Calculated properties

According to r²SCAN, a neutral lanthanum-on-magnesium antisite in Ge2 La2 Mg1 (space group P4/mbm, #127) (30-atom supercell) has a near-Fermi-level density of states (DOS, window half-width ≈ 0.4 eV) of 0.436 states/eV per atom.
At the r²SCAN level, Co2 Ni4 Pt3 (space group C2/m, #12) shows a near-Fermi-level density of states (DOS, window half-width ≈ 0.4 eV) of 0.882 states/eV per atom, an electron spin polarization in an energy window around E$_F$ of -68.01 %, a G$_{Hill}$ of 97.71 GPa, a Young's modulus (Voigt–Reuss–Hill average) of 256.6 GPa, a maximum site-projected spin moment of 2.123 μB and a Hill-averaged Poisson ratio of 0.313.
According to GGA-PBEsol, Ge2 Rh5 Si1 (space group Pmc2$_1$, #26) has a near-Fermi-level density of states (DOS, window half-width ≈ 0.4 eV) of 0.515 states/eV per atom, a max. Γ phonon freq. (computed cell) of 362.8 cm⁻¹ and an excess enthalpy over a mechanical mixture of Pbam Rh$_5$Si$_3$ and Pbam Rh$_5$Ge$_3$ of 12.63 meV per atom.
According to rVV10, Hf3 S1 Te5 (space group P3m1, #156) has a near-Fermi-level density of states (DOS, window half-width ≈ 0.4 eV) of 0.251 states/eV per atom.
According to HSE, ordered In$_{0.75}$Al$_{0.25}$Sb (space group P-1, #2) has a near-Fermi-level density of states (DOS, window half-width ≈ 0.4 eV) of 0.493 states/eV per atom.
According to r²SCAN, B substituting for C (next to 3 Hf and 3 Nb) in Hf2Nb2Ti3C7 (space group R-3m) (4.76% B) has a near-Fermi-level density of states (DOS, window half-width ≈ 0.4 eV) of 0.205 states/eV per atom.
According to vdW-DF2, Ag substituting for Mg in Ca2MgPt4Al3 (space group P-4m2) (1 in 4) has a near-Fermi-level density of states (DOS, window half-width ≈ 0.4 eV) of 0.428 states/eV per atom.
According to GGA-PBEsol, a neutral boron vacancy in B1 Nb1 V1 (space group I4/mmm, #139) (30-atom supercell) has a near-Fermi-level density of states (DOS, window half-width ≈ 0.4 eV) of 0.527 states/eV per atom.